Calculated properties

Compound; Symmetry; Case; Theory; Remark; Result
InAl3As4; P-43m; Hf on In's site, an ordered alloy; HSE; "a further charge may be stable; this method missed its lab check"; "highest stable charge state 1 e; lowest stable charge state 0.00 e"
rhombohedral barium titanate; -; Cd incorporated on the Ba sublattice; r²SCAN with HSE06 band edges; "the carriers may be the host's own; a charge may not be stable; a further charge may be stable"; highest stable charge state 2 e
Si2CN4 (silicon carbodiimide nitride); Aea2; Cr incorporated on the Si sublattice; r²SCAN with HSE06 band edges; "a charge may not be stable; the carriers may be the host's own; this method missed its lab check"; highest stable charge state 2 e
Al8SbAs7; F-43m; N in an interstitial position, alloy with ordered site occupancies; r²SCAN with HSE06 band edges; "a lower state may be missing; a further charge may be stable"; "highest stable charge state 1 e; lowest stable charge state -3 e"
Ge4SeS3; P-1; I incorporated on the S sublattice, atomically ordered alloy, substitution at the 2i Wyckoff site, 3 neighbouring Ge atoms, average site–Ge distance 2.43 Å; DD-RSH-CAM; "a further charge may be stable; this method missed its lab check"; "highest stable charge state 1 e; lowest stable charge state 0.00 e"
Al2SbAs; P-4m2; Cl incorporated on the As sublattice, alloy with ordered site occupancies; r²SCAN+rVV10 with HSE06 band edges; -; "highest stable charge state 2 e; lowest stable charge state 0.00 e"